First-principles data

Calculations on Cu5SnSi in P4/mmm, tetragonal (-2% strain applied along the [110] axis) with r²SCAN yield a density of states within about 0.2 eV of the Fermi energy of 0.276 states/eV per atom, an E_strained − E_unstrained of 1.756 meV/atom and a σ_uniaxial (tensile > 0) of -2.014 GPa.

Calculations on AgBi in Cmcm with PBEsol yield a density of states within about 0.2 eV of the Fermi energy of 0.430 states/eV per atom and a Fermi velocity averaged over the Fermi surface of 9.728 10⁵ m/s.

Calculations on MgAuP in P63/mmc, hexagonal (P = 12 GPa) with HSE06 yield a density of states within about 0.2 eV of the Fermi energy of 0.059 states/eV per atom.

Calculations on Rh5PtNi4 in P3m1, trigonal (uniaxial ε_[0001] = -3.6%, ε⊥ = 0) with r²SCAN yield a density of states within about 0.2 eV of the Fermi energy of 1.294 states/eV per atom, a spin polarisation in the vicinity of the Fermi level of -7.85 % and a largest local magnetic moment (spin contribution) of 0.939 Bohr magnetons.

Calculations on CuZnO2 in P3m1 (-2% uniaxial strain along [1-100]) with r²SCAN+rVV10 yield a density of states within about 0.2 eV of the Fermi energy of 0.654 states/eV per atom and a Fermi velocity averaged over the Fermi surface of 2.237 10⁵ m/s.

Calculations on MgSc2Ni in P4/mmm, tetragonal with revTPSS yield a density of states within about 0.2 eV of the Fermi energy of 0.787 states/eV per atom and a Fermi velocity averaged over the Fermi surface of 3.963 10⁵ m/s.

With PBEsol, we obtain for Mg2Pd5P2 in P4/mmm, tetragonal a density of states within about 0.2 eV of the Fermi energy of 0.225 states/eV per atom, a G_Hill of 52.69 GPa, a Hill Young's modulus EH of 141.2 GPa, an elastic modulus C11 of 212.9 GPa, an elastic modulus C12 of 84.72 GPa and an elastic modulus C13 of 129.6 GPa.

With r²SCAN, we obtain for Nb3Ir3Ge2Si in P-62m (remark: doubtful: the average over energy may be far from the value at the Fermi level itself, and can even change the other way) a density of states within about 0.2 eV of the Fermi energy of 0.858 states/eV per atom.

With r²SCAN, we obtain for Nb3Co2NiSi3 in P3m1, trigonal (+2% strain applied along the [0001] axis) a density of states within about 0.2 eV of the Fermi energy of 0.331 states/eV per atom, an E_strained − E_unstrained of 3.257 meV/atom and a σ_uniaxial (tensile > 0) of 3.688 GPa.

With WC, we obtain for Zr2TiZn3 in P4/mmm, tetragonal a density of states within about 0.2 eV of the Fermi energy of 0.355 states/eV per atom.

Calculations on V4AlGa in Cmmm with LDA yield a density of states within about 0.2 eV of the Fermi energy of 0.874 states/eV per atom.

With LDA, we obtain for Nb6Mg3Ag in Amm2, orthorhombic (at the lattice parameters of Nb6AgHg3) a density of states within about 0.2 eV of the Fermi energy of 0.742 states/eV per atom.

With N12-SX, we obtain for 1T-NbSe2 (+1.2% strain applied along the [11-20] axis) a density of states within about 0.2 eV of the Fermi energy of 0.459 states/eV per atom and a Fermi velocity averaged over the Fermi surface of 5.971 10⁵ m/s.

With OFR2, we obtain for δ-TaNi3 a density of states within about 0.2 eV of the Fermi energy of 0.618 states/eV per atom.

With HSE06, we obtain for La2Ni2SnSiAs2 in P4mm, tetragonal (-1% equibiaxial strain in (001)) a density of states within about 0.2 eV of the Fermi energy of 0.439 states/eV per atom, an E_strained − E_unstrained of 2.161 meV/atom and an average in-plane stress (tensile positive) of -1.412 GPa.

Calculations on PdTl6 in P4/mmm, tetragonal (at the lattice parameters of PdIn6) with LDA yield a density of states within about 0.2 eV of the Fermi energy of 0.507 states/eV per atom.